We ran r2SCAN on a Zn atom (bonded to 4 O; 3.55 Å from the defect) at an O vacancy (charge 0; the missing O was bonded to 2 In and 1 Ga; nearest metals In at 1.4 Å, In at 2.3 Å, Ga at 2.4 Å, In at 3.1 Å and Zn at 3.2 Å) in amorphous InGaZnO4 generated with a cooling rate of 3 K/ps (remark: such values missed their lab check; a learned potential made the glass) and found that its quadrupole coupling C_Q of ⁶⁷Zn is 18.0 MHz and its field-gradient asymmetry η is 0.85.

We ran LAK on r2SCAN geometries on a Zn atom (bonded to 4 O; 1.98 Å from the defect) at an O vacancy with one H 4.0 Å away (charge -1; as H on metal; the missing O was bonded to 4 Zn; the metals nearest to the vacant site are In at 1.9 Å, Zn at 2.0 Å, Zn at 2.0 Å, Zn at 2.0 Å and In at 3.2 Å) in a-InZnO (In:Zn = 1:5) (remark: such values missed their lab check; a learned potential made the glass; it may ionize in a larger cell; metals trap two of the electrons, and in HSE06 such forms are almost never as stable as charge +1) and found that its quadrupole coupling C_Q of ⁶⁷Zn is -16.0 MHz.

When a Zn atom (bonded to 5 O; to 4 O without the defect; 2.47 Å from the defect) at interstitial H (charge -1; as a hydroxyl; nearest metals Zn at 2.5 Å, Ga at 2.5 Å, Zn at 2.6 Å, Ga at 2.8 Å and Ga at 3.0 Å) in a-GaZnO (Ga:Zn = 5:1) is calculated with HSE06 on r2SCAN geometries (remark: such values missed their lab check; a learned potential made the glass; metals trap two of the electrons), the quadrupole coupling C_Q of ⁶⁷Zn is 20.2 MHz.

When a Zn atom (bonded to 4 O; 3.80 Å from the defect) at an O vacancy holding one H (charge -1; as H on metal; the missing O was bonded to 4 In; nearest metals In at 1.5 Å, In at 2.1 Å, In at 2.2 Å, In at 2.5 Å and Zn at 3.7 Å) in amorphous In-Ga-Zn-O (In:Ga:Zn = 5:1:6) is calculated with r2SCAN (remark: such values missed their lab check; a learned potential made the glass; it may ionize in a larger cell; metals trap two of the electrons, and in HSE06 such forms are almost never as stable as charge +1), the quadrupole coupling C_Q of ⁶⁷Zn is 13.6 MHz and the field-gradient asymmetry η is 0.68.

When a Zn atom (bonded to 4 O; 2.62 Å from the defect) at interstitial H (charge +1; as a hydroxyl; nearest metals Zn at 2.5 Å, In at 2.6 Å, Zn at 2.6 Å, Zn at 2.6 Å and In at 3.0 Å) in a-InZnO (In:Zn = 1:2) is calculated with r2SCAN (remark: such values missed their lab check; a learned potential made the glass; includes a lasting rearrangement of the glass), the quadrupole coupling C_Q of ⁶⁷Zn is 19.5 MHz and the field-gradient asymmetry η is 0.47.

When a Zn atom (neighbours O at 1.93, 1.94 and 1.95 Å; H at 1.68 Å; nearest metal Ga at 2.82 Å; 1.68 Å from the defect) at an O vacancy with one H 2.1 Å away (charge -1; as H on metal; the missing O was bonded to 1 Ga and 2 Zn; the metals nearest to the vacant site are Ga at 1.4 Å, Zn at 1.7 Å, Zn at 1.7 Å, Zn at 2.9 Å and Ga at 3.2 Å) in a-GaZnO (Ga:Zn = 1:5) is calculated with HSE06 on r2SCAN geometries (remark: such values missed their lab check; a learned potential made the glass; metals trap two of the electrons, and in HSE06 such forms are almost never as stable as charge +1), the quadrupole coupling C_Q of ⁶⁷Zn is 10.8 MHz and the field-gradient asymmetry η is 0.71.

We ran r2SCAN on a Zn atom (bonded to 5 O; 3.32 Å from the defect) at two interstitial H from a split H2 (charge 0; as one H on metal and a hydroxyl; the metals nearest to either H are Zn at 1.7 Å, Zn at 1.8 Å, Zn at 2.2 Å, In at 2.6 Å and In at 2.8 Å) in amorphous In-Ga-Zn oxide (In:Ga:Zn = 2:1:3) (remark: such values missed their lab check; a learned potential made the glass) and found that its quadrupole coupling C_Q of ⁶⁷Zn is -19.4 MHz and its field-gradient asymmetry η is 0.47.

When a Zn atom (bonded to 4 O; 3.76 Å from the defect) at interstitial H (charge -1; as H on metal; nearest metals Zn at 1.6 Å, Zn at 2.0 Å, Zn at 3.2 Å, Ga at 3.2 Å and Zn at 3.5 Å) in a-GaZnO (Ga:Zn = 1:1) is calculated with r2SCAN (remark: such values missed their lab check; a learned potential made the glass; usually not the lowest form at this charge), the quadrupole coupling C_Q of ⁶⁷Zn is 20.6 MHz and the field-gradient asymmetry η is 0.24.

When a Zn atom (bonded to 4 O; 2.39 Å from the defect) at interstitial H (charge -1; as a hydroxyl; nearest metals Zn at 2.4 Å, Ga at 2.6 Å, Zn at 2.6 Å, Ga at 2.7 Å and Zn at 2.8 Å) in amorphous In-Ga-Zn-O (In:Ga:Zn = 1:1:4) is calculated with LAK on r2SCAN geometries (remark: such values missed their lab check; a learned potential made the glass; the structure isn't a minimum in HSE06; it may ionize in a larger cell; metals trap two of the electrons, and in HSE06 such forms are almost never as stable as charge +1; includes a lasting rearrangement of the glass), the quadrupole coupling C_Q of ⁶⁷Zn is 15.9 MHz.

When a Zn atom (bonded to 4 O; 3.68 Å from the defect) at interstitial H (charge -1; as a hydroxyl; nearest metals Zn at 2.5 Å, Zn at 2.7 Å, In at 2.8 Å, In at 2.8 Å and In at 2.9 Å) in a-InZnO (In:Zn = 5:1) is calculated with r2SCAN (remark: such values missed their lab check; a learned potential made the glass; it may ionize in a larger cell; metals trap two of the electrons, and in HSE06 such forms are almost never as stable as charge +1), the quadrupole coupling C_Q of ⁶⁷Zn is 21.0 MHz and the field-gradient asymmetry η is 0.89.

When a Zn atom (bonded to 5 O; to 4 O without the defect; 3.12 Å from the defect) at an O vacancy with one H 4.6 Å away (charge -1; as H on metal; the missing O was bonded to 3 In and 1 Zn; the metals nearest to the vacant site are In at 1.7 Å, In at 2.3 Å, In at 2.5 Å, In at 2.5 Å and Zn at 3.5 Å) in a-InZnO (In:Zn = 1:1) is calculated with HSE06 on r2SCAN geometries (remark: such values missed their lab check; a learned potential made the glass; it may ionize in a larger cell; metals trap two of the electrons, and in HSE06 such forms are almost never as stable as charge +1), the quadrupole coupling C_Q of ⁶⁷Zn is -19.0 MHz.

When a Zn atom (bonded to 4 O at 1.91 to 2.06 Å) in amorphous In-Ga-Zn-O (In:Ga:Zn = 3:1:1) (quenched structure 7, no defects) is calculated with LAK on r2SCAN geometries (remark: such values missed their lab check; a learned potential made the glass), the quadrupole coupling C_Q of ⁶⁷Zn is -19.7 MHz.

We ran LAK on r2SCAN geometries on a Zn atom (bonded to 4 O; 2.50 Å from the defect) at interstitial H (charge +1; as a hydroxyl; nearest metals Zn at 2.4 Å, In at 2.5 Å, Zn at 2.5 Å, Ga at 2.6 Å and Zn at 2.7 Å) in amorphous In-Ga-Zn-O (In:Ga:Zn = 3:2:1) (remark: such values missed their lab check; a learned potential made the glass) and found that its quadrupole coupling C_Q of ⁶⁷Zn is 30.5 MHz.

We ran LAK on r2SCAN geometries on a Zn atom (bonded to 4 O at 1.94 to 2.04 Å) (the higher in coupling of 2 such) in amorphous In-Ga-Zn-O (In:Ga:Zn = 1:3:6) (quenched structure 6, no defects) (remark: such values missed their lab check; a learned potential made the glass) and found that its quadrupole coupling C_Q of ⁶⁷Zn is 18.1 MHz.

We ran LAK on r2SCAN geometries on a Zn atom (bonded to 4 O; 2.42 Å from the defect) at interstitial H (charge -1; as a hydroxyl; nearest metals Zn at 2.4 Å, In at 2.6 Å, In at 2.7 Å, Ga at 2.9 Å and Zn at 2.9 Å) in amorphous In-Ga-Zn-O (In:Ga:Zn = 1:1:2) (remark: such values missed their lab check; a learned potential made the glass; it may ionize in a larger cell; metals trap two of the electrons, and in HSE06 such forms are almost never as stable as charge +1; includes a lasting rearrangement of the glass) and found that its quadrupole coupling C_Q of ⁶⁷Zn is -16.6 MHz.

When a Zn atom (bonded to 4 O; 3.09 Å from the defect) at interstitial H (charge -1; as H on metal; nearest metals Zn at 1.6 Å, Ga at 1.8 Å, Ga at 2.9 Å, Zn at 3.1 Å and Zn at 3.2 Å) in a-GaZnO (Ga:Zn = 2:1) is calculated with r2SCAN (remark: such values missed their lab check; a learned potential made the glass; usually not the lowest form at this charge; the sign means little, as η is near 1), the quadrupole coupling C_Q of ⁶⁷Zn is -18.9 MHz and the field-gradient asymmetry η is 1.